Simulation summary

crystal  case  method  remark  result
2×1-reconstructed clean Si(001)  reaction GeH3CH3(g) → GeH2CH3* + H* (dissociative adsorption) at neighbouring atoms of two dimers in one row (bare Si and bare Si), 2.36 nm² cell  HSE06-D3(BJ)//r2SCAN+rVV10  r2SCAN+rVV10 missed its lab check on barriers; other bonds change too; the product isn't quite the equation's  ΔE‡_rev 1.86 eV
a regular O atom near the interface of amorphous SiO2 on amorphous InGaZnO4  3.3 Å into the amorphous InGaZnO4 from interface 1, total charge +1, reaction: O-H → H on another O, sought towards the channel's middle  r2SCAN  one path at one site in one model; the products have a lower arrangement; not checked against measurements  energy of the transition state relative to the final state 0.40 eV; EFS − EIS 0.02 eV
O vacancy near the amorphous Al₂O₃/amorphous InGa₃Zn₂O₈ interface  6.7 Å into the amorphous InGa3Zn2O8 from interface 2, total charge +2, reaction: H in the O vacancy + H on a nearby anion → the vacancy + H2  r2SCAN  one path at one site in one model; not checked against measurements  energy of the transition state relative to the final state 0.13 eV
amorphous SiO2 with 1.4 free OH per nm²  ligand transfer O* + Htfac → O-H* + tfac* (tfac = trifluoroacetylacetonate), which hands tfac to a top Si atom (originally bonded to 4 O), 1.45 nm² cell  ωB97M-V//r2SCAN+rVV10  not checked against measurements; one patch of a glass that a learned potential made; other bonds change too; the site is in a strained three-membered ring; the surface is metastable, as it has a lower form  activation barrier in the reverse direction 1.51 eV
a Si dangling bond (backed by two Ge and one Si) near the interface of HfO2/SiO2 on Si0.75Ge0.25(001) strained to Si  0.6 Å into the Si0.75Ge0.25 from interface 4, the lower (001) face of Si0.75Ge0.25 against SiO2, total charge +1, reaction: Si-H + H on an anion → bare Si + H2  HSE06  one path at one site in one model; an end point may not be fully relaxed; the path dips below its end; this method missed its lab check  energy of the transition state relative to the final state 0.50 eV; EFS − EIS -0.03 eV
Ge DB backed by three Ge atoms near the Ge(001)/GeO₂ interface  0.9 Å into the Ge from interface 1, total charge +1, reaction: Ge-H + H in a bond of the channel → bare Ge + H2  r2SCAN  one path at one site in one model; an end point may not be fully relaxed; more than one step, with one saddle converged; the path dips below its end; a lower spin state wasn't relaxed; not checked against measurements  energy of the transition state relative to the final state 0.91 eV
defect-free O site near the all-amorphous interface of Al₂O₃ on InGaZn₄O₇  0.2 Å into the amorphous Al2O3 from interface 1, total charge +1, reaction: O-H → H on another O, sought towards the channel's middle  r2SCAN  one path at one site in one model; not checked against measurements  energy of the transition state relative to the final state 1.24 eV
O vacancy near the SiO₂/4H-SiC(112̄0) interface  0.0 Å into the amorphous SiO2 from interface 1, total charge 0, reaction: Si-Si + H2O → Si-OH + H-Si  HSE06  one path at one site in one model; an end point may not be fully relaxed; may include a change elsewhere in the stack; not checked against measurements  energy of the transition state relative to the final state 1.56 eV
bare (111) facet of bixbyite-structured In₂O₃  ligand transfer O* + SF4 → O-SF3* + F*, which hands F to a top In atom (originally bonded to 5 O), 1.78 nm² cell  RPBE//r2SCAN+rVV10  not checked against measurements; a lower path may exist; other bonds change too; the ligand ends on another atom  activation barrier in the reverse direction 1.84 eV
H-passivated Si₀.₅Ge₀.₅(001)-2×1, except at the reaction site, pseudomorphic to Si with −2.0% in-plane strain  reaction Ge2H6(g) → GeH3* + GeH3* (dissociative adsorption) at the two atoms of one dimer (bare Ge and bare Ge), 2.36 nm² cell  r2SCAN+rVV10  this method missed its lab check on barriers; one random arrangement of the alloy; other bonds change too; the product isn't quite the equation's  ΔE‡_rev 1.21 eV
O vacancy near the amorphous HfO₂/amorphous InGaZn₄O₇ interface  0.8 Å into the amorphous HfO2 from interface 2, total charge 0, reaction: the O vacancy + H2 → 2 H on its cations  RPBE  one path at one site in one model; not checked against measurements  energy of the transition state relative to the final state 0.37 eV
single oxygen vacancy near the interface between (100)-oriented orthorhombic Hf₀.₅Zr₀.₅O₂ and the amorphous Al₂O₃ beneath it  0.0 Å into the amorphous Al2O3 from interface 1, total charge 0, reaction: among the atoms of the O vacancy + H2, a step that breaks Al-H and Al-H and forms Zr-H and Hf-H  HISS  one path at one site in one model; a more direct path may be much lower; a higher saddle may be missing; more than one step, with one saddle converged; the products have a lower arrangement; not checked against measurements  energy of the transition state relative to the final state 1.01 eV